r²SCAN+rVV10 gives C5H8ClN3 (C2/m) a hole mass 3° off the a-axis of 6.4 m_e, a mh* along b of 8.3 m_e and a hole mass 3° off the ab-plane normal of 20 m_e.
r²SCAN gives TlV3O8 (thallium vanadium oxide) (P2_1/m) a mh* at 9° from [10−1] of 1.3 m_e, a mh* at 17° from [101] of 1.9 m_e and a mh* along b of 3.9 m_e.
r²SCAN+rVV10 predicts that Rb3Tl3SrBr8 (rubidium thallium strontium bromide) (R-3m) has a hole effective mass in the ab plane of 1.6 m_e and an effective hole mass along the crystallographic c axis of 4.5 m_e.
r²SCAN predicts that Dy3CuGeS7 (P6_3) has a hole effective mass in the ab plane of 0.91 m_e and an effective hole mass along the crystallographic c axis of 3.4 m_e.